Simulation summary

r²SCAN run on amorphous indium zinc oxide with an atomic In:Zn ratio of 1:2, Zn atom (bonded to 4 O; 2.38 Å from the defect) at an O vacancy (charge 0; the missing O was bonded to 4 Zn; nearest metals Zn at 1.6 Å, Zn at 1.7 Å, Zn at 1.8 Å, Zn at 2.4 Å and Zn at 3.4 Å) (remark: such values missed their lab check; a learned potential made the glass) finished: quadrupole coupling C_Q of ⁶⁷Zn = -18.8 MHz, field-gradient asymmetry η = 0.69
HSE06 on r²SCAN geometries run on amorphous In-Zn oxide (In:Zn = 1:5), Zn atom (bonded to 4 O; 3.82 Å from the defect) at an O vacancy (charge +2; the missing O was bonded to 2 In and 2 Zn; nearest metals In at 2.4 Å, In at 2.5 Å, Zn at 2.6 Å, Zn at 2.6 Å and Zn at 3.4 Å) (remark: such values missed their lab check; a learned potential made the glass) finished: quadrupole coupling C_Q of ⁶⁷Zn = 12.2 MHz